With r²SCAN, we obtain for orthorhombic Sr2InGeS5 (space group No. 36) a shortest Ge–S bond length of 2.24 Å, a shortest In–S bond length of 2.49 Å and a shortest Sr–S bond length of 3.02 Å. With r²SCAN, we obtain for cubic Hf3Au (space group No. 223) a bare intraband plasma frequency ħω_p of 3.85 eV, a ħω of the lowest plasmon of 15.90 eV, a −ε_1/ε_2 at 633 nm of 0.26, a solar absorptance at zero transmittance of 36 %, a visible transmittance T_vis at a film thickness of 10 nm of 16 % and an avg. Im ε_inter for λ from 800 to 2500 nm of 40. Calculations on monoclinic TcBr3Cl (space group No. 9) with HSE yield a calculated band-gap energy of 2.40 eV. Calculations on orthorhombic CaIrSb (space group No. 62) with r²SCAN yield a bulk modulus K of 106 GPa. With r2SCAN+rVV10, we obtain for triclinic Tl3RhF7 (space group No. 1) an electron band mass of 6.90 mₑ. With r²SCAN, we obtain for hexagonal Y3Mg7Ru (space group No. 194) an imaginary part of the interband dielectric function at 0.5 eV of 156, an imaginary part of the interband dielectric function at 0.75 eV of 77, an imaginary part of the interband dielectric function at 1 eV of 46, an imaginary part of the interband dielectric function at 1.25 eV of 28, an imaginary part of the interband dielectric function at 1.5 eV of 19 and an imaginary part of the interband dielectric function at 2 eV of 13. With r²SCAN, we obtain for tetragonal InGa6Al (space group No. 123) an E_form of 0.14 eV per atom. With r2SCAN shifted to the HSE06 gap, we obtain for AgBiIn4S8 (space group R3m) a refractive index in the long-wavelength limit of 2.73, a high-frequency relative permittivity of 7.43, a refractive index at a wavelength of 589 nm of 2.99, a double refraction at long wavelengths of 0.057, a refractive-index anisotropy at 589 nm of 0.090 and a lowest photon energy with direct absorption coefficient α_dir ≥ 1 μm⁻¹ of 1.16 eV. Calculations on tetragonal Mn2NiGa with r²SCAN yield a V_zz(Ni) of -0.28 ×10²¹ V/m², a quadrupole asymmetry parameter for nickel of 0.00, a magnitude of C_Q(Ni) of 1.09 MHz, a highest zero-field quadrupole resonance frequency of the Ni nuclei of 0.544 MHz, a V_zz(Ga) of 0.31 ×10²¹ V/m² and a quadrupole asymmetry parameter for gallium of 0.00. Calculations on tetragonal Cs2KAuO2 (space group No. 136) with r2SCAN + spin-orbit coupling yield an energy separation of the spin-split valence bands of 0.00 meV, a k-linear spin-splitting coefficient of the valence band of 0.00 eV Å, a conduction band spin-splitting energy of 0.00 meV and a coefficient α of the linear-in-k spin splitting in the conduction band of 0.00 eV Å. With r²SCAN, we obtain for orthorhombic WFeSi (space group No. 62) a modulus of the Fe atomic spin moment with SO coupling of 2.07 Bohr magnetons. Calculations on monoclinic C2H8CoMoN2O4 (space group No. 14) with r2SCAN+rVV10 yield an E_above_hull of 78 meV/atom, an atomization energy per atom of 4.46 eV per atom and a theoretical density of 2.82 g/cm³.